formula & symmetry & case & functional & incompressibility [GPa] & experiment \\
\hline
Cd3Zn5S6Se2 & P3m1 & - & PET-MAD-S 1.6 (machine-learned potential) & 64 & - \\
CaSrCsO6Br & R3, #146 & - & SevenNet-l3i5 (machine-learned potential) & 58 & - \\
Ta3RhFe2Al3 & P-62m & on the lattice of Hf3RhFe2Al3 & DFT-r2SCAN & 115 & - \\
ordered Sn0.5Ge0.5O2 & I-4, #82 & - & vdW-DF2 & 20 & - \\
BeHgMgS3 & P3m1, #156 & - & PET-MAD-S 1.6+D3(BJ) (machine-learned potential) & 65 & - \\
SrRuSe3 & Pnma & - & DFT-r2SCAN & 66 & - \\
Cu2Cs3I & P4/mmm, #123 & - & MACE-MPA-0+D3(BJ) (machine-learned potential) & 11 & - \\
HfInAlMgO6 & R3, #146 & - & MACE-MPA-0 (machine-learned potential) & 168 & - \\
SnPtCd & F-43m, #216 & - & DFT-PBEsol & 109 & - \\
Au3Pt2 & I4/mmm, #139 & - & MACE-MPA-0 (machine-learned potential) & 167 & - \\
Nb2W2C3 & C2/m, #12 & - & MACE-MPA-0 (machine-learned potential) & 252 & - \\
Al2Mg3O6 & R3m, #160 & - & SevenNet-l3i5 (machine-learned potential) & 155 & - \\
Cu4MoNb5 & P4/mmm, #123 & - & SevenNet-l3i5 (machine-learned potential) & 162 & - \\
Cd4SSe2Te & P4/mmm & - & DFT-PBEsol & 68 & - \\
Cu3AgMo2Ni2 & P4mm, #99 & - & PET-OMat-S (machine-learned potential) & 163 & - \\
antifluorite Li2S & - & - & PET-OMat-S (machine-learned potential) & 41 & bulk modulus = 52 GPa \\
Pt2NiCo & P-6m2, #187 & - & DFT-r2SCAN & 230 & - \\
Mn2GeI6 & P-31m, #162 & - & rev-vdW-DF2 & 18 & - \\
MgSiCo2 & Fm-3m & - & PET-OMat-S (machine-learned potential) & 163 & - \\
Mn2NiCo & P-6m2, #187 & - & DFT-PBEsol & 292 & - \\
RhLiCs2F6 & P-3m1, #164 & - & LDA+U & 42 & - \\
Pt3MgLiSi & R3m, #160 & - & PET-OMAD-S (machine-learned potential) & 151 & - \\
MgAgAlTe3 & Cm & - & PET-MAD-S 1.6 (machine-learned potential) & 42 & - \\
ZnCuRhY3Mg3 & P-62m, #189 & - & PET-OMat-S (machine-learned potential) & 58 & - \\